Simulation summary

HCOOH* → HCO* + OH* on Ir(111) precovered with 7.8 Cl atoms/nm², 1.03 nm² cell | RPBE//rev-vdW-DF2 (remark: the layer rearranges into a higher form than its reference, and a lower one may exist; the search may have missed a lower arrangement of the layer) | Ea from the adsorbed reactant: 2.16 eV | reverse activation energy relative to the separately adsorbed products: 0.65 eV | ETS relative to the gas-phase reactant: 2.22 eV
reaction HfH(cyclo[CCHCHCHCH])Cl* → Hf(cyclo[CCHCHCHCH])Cl* + H* on Hf/N-terminated HfN(100) | RPBE//rev-vdW-DF2 | Ea from the adsorbed reactant: 1.09 eV
surface reaction CH₃OH_ads → CH₃O_ads + H_ads on Rh(211) with 9.4 × 10¹⁴ cm⁻² of preadsorbed CO, 1.07 nm² cell | optB88-vdW//rev-vdW-DF2 (remark: the same calculation in rev-vdW-DF2 missed its lab check on clean surfaces' barriers; the layer rearranges into a higher form than its reference, and a lower one may exist) | Ea from the adsorbed reactant: 0.94 eV | reverse activation energy relative to the separately adsorbed products: 0.56 eV | ETS(covered) − ETS(clean), both relative to the gas phase: 0.48 eV
Cl transfer from adsorbed SiClF₃ to the Ni/Si-terminated NiSi(010) surface (unit cell with b < a < c) to give SiF₃* and Cl* | RPBE//rev-vdW-DF2 (remark: the reactant is unbound in this method, so this means little) | Ea from the adsorbed reactant: 0.72 eV
reaction Cu(hfac)(cod)* → Cu(hfac)* + cod* on Al-terminated θ-CuAl2(001) precovered with 1.6 CH3CH(CH2)CH3 per nm², 1.83 nm² cell, cod: 1,5-cyclooctadiene, hfac: hexafluoroacetylacetonate | rev-vdW-DF2 (remark: this method missed its lab check on clean surfaces' barriers; the surface itself rearranges; an adsorbed state may be short-lived; it may split as it lands; the layer has a lower arrangement that the search missed; the saddle has no imaginary mode on a rigid slab; the layer rearranges into a lower form than its reference; further bonds break past the saddle) | Ea from the adsorbed reactant: 1.12 eV
Si₃H₈* → SiH₃SiH₂* + SiH₃* step on a mixed Ru/Si-terminated CsCl-type RuSi(110) slab carrying 14.4 extra Si atoms per nm², 0.97 nm² cell | RPBE//rev-vdW-DF2 (remark: the reactant is unbound in this method, so this means little) | Ea from the adsorbed reactant: 1.33 eV
reaction Ru(dmbd)(CO)3* → Ru(dmbd)(CO)2* + CO* on Al-terminated RuAl(100) precovered with 1.9 CH3CH(CH2)CH3 per nm², 1.61 nm² cell, dmbd: 2,3-dimethylbutadiene | RPBE//rev-vdW-DF2 (remark: the saddle has no imaginary mode on a rigid slab; the reactant is unbound in this method, so this means little) | Ea from the adsorbed reactant: 0.74 eV
reaction Ni(CH2CHCH2)(Cp)* → Ni(cyclo[CCHCHCHCH])(CH2CHCH2)* + H* on Ni-terminated δ-Ni2Si(100) (axes b < a < c) precovered with 5.7 CH3 per nm², 1.05 nm² cell | optB88-vdW//rev-vdW-DF2 (remark: the same calculation in rev-vdW-DF2 missed its lab check on clean surfaces' barriers; the layer rearranges into a higher form than its reference, and a lower one may exist; the barrier may be too low, as DFT didn't follow the whole path) | Ea from the adsorbed reactant: 0.56 eV